Crystal  Symmetry  System  Method  Result
CuPt-ordered Ga0.5Al0.5As  -  -  GFN1-xTB (tight binding)  elastic Debye temperature 298.1 K
LiAg3O2  Pn-3m  -  WC  density of states within about 0.4 eV of the Fermi level 0.540 states/eV per atom
ordered Hf0.6Zr0.4C  R-3m  uniaxial [0001] strain of +2%, laterally clamped  DFT-PBE  density of states within about 0.2 eV of the Fermi level 0.143 states/eV per atom; energy relative to the unstrained cell 7.295 meV/atom; uniaxial stress, positive in tension 9.196 GPa
YTiGe  P4/nmm  -1.2% biaxial strain in the (001) plane  MACE-MPA-0 (machine-learned potential)  energy relative to the unstrained cell 3.348 meV/atom; mean in-plane stress, positive in tension -2.159 GPa